Calculated properties

TiWSi2C4 in P3m1, (11-20) surface plane, film thickness 6.3 Å by HSE06 hybrid DFT (remark: doubtful: it includes the strain energy of another functional's geometry) => surface energy σ 2.2 J/m^2
Al4InPAs4 in Cm, (010) surface plane, film thickness 4.0 Å by DFT-LDA (remark: doubtful: it includes the strain energy of another functional's geometry) => surface energy σ 0.7 J/m^2
intermetallic V5Mo in C2/m, (010) surface plane, film thickness 8.5 Å by optB88-vdW (remark: doubtful: it includes the strain energy of another functional's geometry) => surface energy σ 2.6 J/m^2
Ir2Si in Pnma, (100) surface, 13.1 Å film by TM (remark: doubtful: it includes the strain energy of another functional's geometry) => surface energy σ 3.0 J/m^2
intermetallic MnNi2Zn in I4/mmm, (100) surface plane, film thickness 3.7 Å by WC (remark: doubtful: it includes the strain energy of another functional's geometry) => surface energy σ 2.4 J/m^2
lanthanum rhodium phosphide (LaRh2P2) in P4/nmm, (100) surface plane, film thickness 6.2 Å by HSE06 hybrid DFT (remark: doubtful: it includes the strain energy of another functional's geometry) => surface energy σ 1.2 J/m^2
Nb5SiAs2 in I4/mcm, (100) surface plane, film thickness 10.0 Å by HSE06 hybrid DFT (remark: doubtful: it includes the strain energy of another functional's geometry) => surface energy σ 2.1 J/m^2
Ti5C4O in Immm, (001) surface plane, film thickness 7.6 Å by HSE06 hybrid DFT (remark: doubtful: it includes the strain energy of another functional's geometry) => surface energy σ 3.7 J/m^2